At the B3LYP-D4/C-PCM with 12 explicit outer waters level, the neutral complex [HfF4(H2O)4] in water (dodecahedral geometry, singlet state) shows a mean Hf–F bond distance of 2.048 angstrom, a ⟨r(Hf–OH2)⟩ of 2.340 angstrom, a number of hydrogen bonds donated to outer-sphere water molecules of 5 and a number of hydrogen bonds donated to the solute by outer-shell water molecules of 6.

According to r2SCAN+rVV10, a single Co adatom on Al(110) (remark: this method missed its lab check on metal adatoms; one such structure, met by chance) has an adsorption energy of the atom from vacuum, after it has incorporated into or reconstructed the surface of -5.095 eV.

According to DD-PBE0 on HSE06 geometries, the yttrium–scandium complex (Y_Al–Sc_Al) in aluminum nitride (charge -1, spin 1/2, about C1 symmetry, nucleus: Al with 4 N at 1.85 to 1.90 Å, 3.16 Å from the atom with the most spin) (remark: the isotropic part lacks core polarization) has an isotropic ²⁷Al HFCC of 24.9 MHz and an axial part b of the aluminum-27 hyperfine interaction (A∥ = A_iso + 2b) of 0.93 MHz.

According to DFT (r2SCAN), interstitial H near the interface of HfO2 on In-terminated InAs(001) (6.2 Å into the InAs from interface 1, the upper cation-terminated (001) face of InAs against HfO2, bonded to 1 As at charge +1, bonded to 1 In at charge -1, Fermi level at the VBM of InAs, against H2 molecules) (remark: one site in one model; not checked against measurements) has a formation energy (q = +1) of 0.65 eV and a formation energy (q = 0) of 1.58 eV.

According to DD-PBE0, Si self-diffusion along the Σ5 (310)[001] symmetric tilt grain boundary in diamond-cubic Si (in the 0 charge state) (remark: not checked against measurements; not relaxed in its magnetic state; a lower path may exist) has a change in diffusion activation energy from bulk to boundary (direction of lowest activation energy) of -1.08 eV.

According to DFT (r2SCAN), a Zn atom (bonded to 4 O; 3.55 Å from the defect) at an O vacancy holding one H (charge -1; as H on metal; the missing O was bonded to 1 In, 1 Ga and 1 Zn; nearest metals Ga at 1.8 Å, Zn at 2.1 Å, In at 2.6 Å, Zn at 3.0 Å and Ga at 3.2 Å) in amorphous In-Ga-Zn oxide (In:Ga:Zn = 1:2:1) (remark: such values missed their lab check; a learned potential made the glass; it may ionize in a larger cell; metals trap two of the electrons, and in HSE06 such forms are almost never as stable as charge +1; the sign means little, as η is near 1) has a QCC C_Q for Zn-67 of 19.4 MHz and an asymmetry parameter of the nuclear quadrupole interaction of 0.96.

According to rev-vdW-DF2//r2SCAN+rVV10, the etch step (*Ge)2(*SiF)GeF + HF(g) → (*Ge)2GeF2 + *SiHF (HF breaking the Ge-Si dimer bond) on Si0.5Ge0.5(100)-2×1 capped with one F per dimer atom (surface unit cell of 1.22 nm²) (remark: not checked against measurements; one random arrangement of the alloy) has an adsorption energy before reaction (negative if bound) of -0.49 eV.

At the r2SCAN ΔSCF on r2SCAN+rVV10 geometries level, a C atom (in C4H10Al; bonded to 3 H and C; one of 2 alike) of reacted AlEt3 (split into C4H10Al (on Ge) and C2H5 (on Ge)) on bare Ge(100), with buckled dimers (p(2×2)) (coverage 0.78 per nm²) (remark: not checked against measurements; other products may be lower) shows a ΔBE(C 1s) vs. C bonded to 3 H and C in AlEt3(g) of -1.00 eV, a ΔE_IS(C 1s) vs. C bonded to 3 H and C in gaseous AlEt3 of 0.70 eV and a ΔBE_final(C 1s) vs. C bonded to 3 H and C in gas-phase TEAL of -1.70 eV.

At the r2SCAN-D4/SMD//B3LYP-D4 with no outer waters level, the aqueous conversion of [Cr(C2H7NO)(C2H8NO)(OH)(H2O)2]³⁺ (octahedral, quartet, ligand bound by 2 alcohol OH and 1 amine N, protonated at amine N and coordinated alcohol O ×2) to [Cr(C2H7NO)2(H2O)4]³⁺ (octahedral, quartet, ligand bound by 2 amine N, protonated at alcohol O ×2) (balanced by liquid water; ligand, in any protonation state: ethanolamine) (remark: not checked against measurements) shows a standard Gibbs energy change (ΔG°, 25 °C) of 26.3 kJ mol⁻¹.

At the r2SCAN+rVV10 level, a neutral Pb atom on Si's site in otherwise bare Si(001)-2×1 surface with a full top layer of P atoms (surface cell area 2.36 nm²) (remark: this method missed its lab check) shows an E_seg, 9th → 2nd layer (negative if favorable) of -0.73 eV, an E_seg(9→3), inter-row site, negative = favourable of -0.59 eV, a segregation energy to the 4th atomic layer from the 9th, between the dimer rows (negative = energetically favored) of -0.43 eV, a fourth-layer segregation energy under a dimer row, referenced to the ninth layer, negative if favourable of 0.33 eV and a sixth-layer segregation energy, referenced to the ninth layer, negative if favourable of -0.02 eV.

At the RPBE//r2SCAN+rVV10 level, the etch step (*P)2(*PH)GaF → the surface without it + GaF(g) (GaF leaving; once the site has reacted with 1 HF) on clean GaP(110) slab (surface unit cell of 1.25 nm²) (remark: not checked against measurements; it's only for a move to another site) shows a reaction energy to the adsorbed products, before desorption of 1.43 eV.

At the harmonic transition-state theory on optB88-vdW//rev-vdW-DF2 level, the dissociation of adsorbed HCOOH to adsorbed CHOH and O on Ru(10-15) with 1.8 preadsorbed acetylacetonate ligands per nm² (1.69 nm² cell, acac: acetylacetonate) (remark: the same calculation in rev-vdW-DF2 missed its lab check on clean surfaces' barriers; the barrier may be far too high, as the path may not begin at the reactant's lowest pose; the barrier may be too low, as DFT didn't follow the whole path; any barrier to entering the layer is left out) shows a base-10 logarithm of the reaction probability per incident gas molecule at 300 °C, if not blocked by the layer of 0.0.